Computed values

Li7 Mn9 O32 Rh7 (space group Cm) was studied in r2SCAN+U, where its calculated electronic band gap of the fully Li-deintercalated structure equals 0.00 eV.